First-principles data

Q: What does HSE06-D3//r²SCAN+rVV10 give for Si(100)-(2×1) with one Cl on each dimer atom and adsorbed CF (coverage 0.85 per nm², reacted: its C on 2 Si, inserted into a surface bond, and in the surface 1 Si-Si bond opened) (remark: not checked against measurements; other products may be lower)?
A: The reactive adsorption energy from the gas (negative if exothermic) is -3.20 eV.

Q: What does vdW-DF2 give for EtOH adsorbed on bare θ-TaN(0001), ending in Ta (coverage 1.12 per nm², reacted: split into C2H5O (on Ta) and H (on Ta), 1 O-H bond opened) (remark: the same calculation in r2SCAN+rVV10 missed its lab check; the surface is metastable, as it has a lower form; other products may be lower)?
A: The reactive adsorption energy from the gas (negative if exothermic) is -3.28 eV.

Task: estimate the r²SCAN+rVV10 result for 2,2,6,6-tetramethyl-3,5-heptanedione (enol) adsorbed on hydroxylated monoclinic HfO2(-111), with 2.3 terminal OH and 2.3 bridging OH per nm² (coverage 0.57 per nm², reacted: split into C11H19O2 (on Hf) and H (on O), 1 O-H bond opened) (remark: not checked against measurements; other products may be lower).
Answer: reactive adsorption energy from the gas (negative if exothermic) -2.08 eV

Task: estimate the r²SCAN+rVV10 result for AlMe3 adsorbed on fluorinated rutile TiO2(110), with 5.2 terminal F and 5.2 bridging F per nm² (coverage 0.87 per nm², reacted: split into AlCH3 (on F and O) and C2H6 (unbound), 2 Al-C bonds opened and 1 C-C bond formed) (remark: not checked against measurements; depends on the slab's thickness; counts from the monomer, though the vapour can be largely dimers; the surface is metastable, as it has a lower form; other products may be lower).
Answer: reactive adsorption energy from the gas (negative if exothermic) -4.66 eV

Task: estimate the vdW-DF2 result for SiCl4/Cu(100), clean surface (coverage 0.99 per nm², reacted: split into SiCl3 (on Cu) and Cl (on Cu), 1 Si-Cl bond opened) (remark: the same calculation in r2SCAN+rVV10 missed its lab check; other products may be lower).
Answer: reactive adsorption energy from the gas (negative if exothermic) -0.96 eV

Task: estimate the rev-vdW-DF2//r²SCAN+rVV10 result for SiF4 on the clean rutile SnO2(110) surface (coverage 0.78 per nm², reacted: split into SiF3 (on O and Sn) and F (on Sn), 1 Si-F bond opened) (remark: not checked against measurements; depends on the slab's thickness; other products may be lower).
Answer: reactive adsorption energy from the gas (negative if exothermic) -1.72 eV

Task: estimate the vdW-DF2 result for (benzene)(1,3-cyclohexadiene)ruthenium adsorbed on bare RuO2(110) (coverage 0.85 per nm², reacted: 1 of its C on 1 O, rearranged, and in the adsorbate 1 C-H bond opened and 1 Ru-H bond formed) (remark: the same calculation in r2SCAN+rVV10 missed its lab check; other products may be lower).
Answer: reactive adsorption energy from the gas (negative if exothermic) -1.69 eV

Q: What does rev-vdW-DF2//r²SCAN+rVV10 give for HCHO adsorbed on hydroxylated α-cristobalite SiO2(101) with 4.9 single Si–OH groups per nm² (coverage 0.61 per nm², reacted: CH3O2 (with OH from the surface, on Si)) (remark: the same calculation in r2SCAN+rVV10 missed its lab check; other products may be lower)?
A: The reactive adsorption energy from the gas (negative if exothermic) is -0.94 eV.

Q: What does HSE06-D3//r²SCAN+rVV10 give for GaMe3 adsorbed on bare β-Si3N4(0001) (coverage 0.67 per nm², reacted: split into Ga (on N) and 3 × CH3 (on Si), 3 Ga-C bonds opened) (remark: not checked against measurements; the surface is metastable, as it has a lower form)?
A: The reactive adsorption energy from the gas (negative if exothermic) is -7.47 eV.

Task: estimate the HSE06-D3//r²SCAN+rVV10 result for ZnEt2 adsorbed on bare AlN(10-10) (coverage 0.59 per nm², reacted: split into ZnC2H5 (on N) and C2H5 (on Al), 1 Zn-C bond opened) (remark: not checked against measurements; other products may be lower).
Answer: reactive adsorption energy from the gas (negative if exothermic) -3.04 eV

Q: What does r²SCAN+rVV10 give for ZnEt2 adsorbed on bare GaAs(110) (coverage 0.74 per nm², reacted: split into ZnC2H5 (on As) and C2H5 (on Ga), 1 Zn-C bond opened) (remark: this method missed its lab check; other products may be lower)?
A: The reactive adsorption energy from the gas (negative if exothermic) is -1.61 eV.

Task: estimate the ωB97M-V//r²SCAN+rVV10 result for EtOH adsorbed on bare bixbyite Y2O3(111) (coverage 0.52 per nm², reacted: split into C2H5O (on Y) and H (on O), 1 O-H bond opened) (remark: other products may be lower).
Answer: reactive adsorption energy from the gas (negative if exothermic) -2.73 eV

Q: What does rev-vdW-DF2 give for ZrCl4 on TiN(111) covered by a full layer of O at the positions the next N atoms would take (coverage 1.08 per nm², reacted: split into ZrCl3 (on O) and Cl (on Ti), 1 Zr-Cl bond opened) (remark: not checked against measurements; an idealized termination; other products may be lower)?
A: The reactive adsorption energy from the gas (negative if exothermic) is -1.38 eV.

Q: What does r²SCAN+rVV10 give for atomic N adsorbed on 4H-SiC(0001), with one OH on each top Si atom (coverage 1.02 per nm², reacted: NH (with H from the surface, on O)) (remark: not checked against measurements; an idealized termination; other products may be lower)?
A: The reactive adsorption energy from the gas (negative if exothermic) is -1.42 eV.

Task: estimate the vdW-DF2 result for 2,2,6,6-tetramethyl-3,5-heptanedione (enol) adsorbed on Mo(110), with half a layer of O in threefold hollows (2×1) (coverage 0.55 per nm², reacted: split into C11H19O2 (on Mo) and H (on O), 1 O-H bond opened) (remark: not checked against measurements; other products may be lower).
Answer: reactive adsorption energy from the gas (negative if exothermic) -1.39 eV

Task: estimate the rev-vdW-DF2//r²SCAN+rVV10 result for adsorbed SiH2 on a bare α-Al2O3 (0001) surface (coverage 0.73 per nm², reacted: split into Si (on O) and 2 × H (on Al), 2 Si-H bonds opened) (remark: not checked against measurements; other products may be lower).
Answer: reactive adsorption energy from the gas (negative if exothermic) -3.47 eV